{"formula": "adsorbate-free β-Si3N4(0001)", "case": "C atom (in C4H10AlO; bonded to H, O and 2 C) of the adsorbed product of the step AlMe2(OiPr) → AlMe(OiPr)* + Me*, adsorbed at an areal density of 0.67/nm²", "xc": "HSE06 ΔSCF on r²SCAN+rVV10 geometries", "remark": "its lab check passed, but had no case like this; the surface is metastable, as it has a lower form; the product may have lower forms", "C 1s core-level binding energy (CLBE, from the surface's pre-adsorption vacuum level, aligned to one measured peak) [eV]": 292.59}
{"formula": "bare θ-TaN(0001), ending in Ta", "case": "C atom (in C3H7O; bonded to 3 H and C; one of 2 alike) of reacted iPrOH (split into C3H7O (on Ta) and H (on Ta)), adsorbed at an areal density of 1.12/nm²", "xc": "RPBE ΔSCF on r²SCAN+rVV10 geometries", "remark": "its lab check passed, but had no case like this; the surface is metastable, as it has a lower form; other products may be lower", "C 1s core-level binding energy relative to E_F (calibrated against one experimental peak) [eV]": 284.86}
{"formula": "Cu(111) (clean surface)", "case": "C atom (bonded to 3 H and N; one of 4 alike) of intact adsorbed SiH2(NMe2)2, adsorbed at an areal density of 1.14/nm²", "xc": "RPBE ΔSCF on r²SCAN+rVV10 geometries", "remark": "its lab check passed, but had no case like this; the hole is probably overscreened in this small cell", "C 1s core-level binding energy relative to E_F (calibrated against one experimental peak) [eV]": 285.97}
{"formula": "α-cristobalite SiO2(101) with 4.9 single silanols per nm²", "case": "C atom (bonded to H, 2 C and Ga; one of 3 alike) of intact adsorbed Ga(iPr)3, coverage 0.61 per nm²", "xc": "HSE06 ΔSCF on r²SCAN+rVV10 geometries", "remark": "its lab check passed, but had no case like this", "C 1s core-level binding energy (CLBE, from the surface's pre-adsorption vacuum level, aligned to one measured peak) [eV]": 288.82}